Computed values

- monolayer H-MoTe2 on a polar monolayer of CuGaP2Se6, √3×√3 on 1×1 cells, rotated by 30°, the polar layer strained to fit, the polar layer's dipole away from H-MoTe2, which lies on its side without the Cu: optB86b-vdW (remark: not checked against measurements; the polarity is only the starting one, as the polar layer doesn't keep both) valence band offset (H-MoTe2's edge minus the polar layer's) -0.056 eV, valence band edge of H-MoTe2 relative to the vacuum below the polar layer -5.007 eV, conduction band offset (H-MoTe2's edge minus the polar layer's) 0.459 eV, conduction band edge of H-MoTe2 relative to the vacuum below the polar layer -3.838 eV
- van der Waals heterostructure of monolayer ZrSe2 on polar monolayer Al2Se3 (α-In2Se3 structure), 1×1/1×1 stacking, polar layer strained to match, polarization pointing toward ZrSe2 on its tetrahedral side: rev-vdW-DF2 with spin-orbit coupling (remark: not checked against measurements; rough, as the gap is nearly or fully closed) valence band offset (ZrSe2's edge minus the polar layer's) -0.280 eV, valence band edge of ZrSe2 relative to the vacuum below the polar layer -6.856 eV, conduction band offset (ZrSe2's edge minus the polar layer's) -1.684 eV, conduction band edge of ZrSe2 relative to the vacuum below the polar layer -6.606 eV